DFT results

With PET-OMat-S (machine-learned potential), we obtain for TaSi₂C₃ [Cm, #8] a formation energy of 0.54 eV/atom.
Calculations on NiS [Fm-3m] (+4.5% uniaxial strain along [111]) with PBE (remark: doubtful) yield a density of states within about 0.4 eV of the Fermi level of 0.678 states/eV per atom.